First-principles data

Q: What does PET-OMat-S (machine-learned potential) give for Be12Co in I4/mmm?
A: The formation enthalpy is -0.1 eV per atom.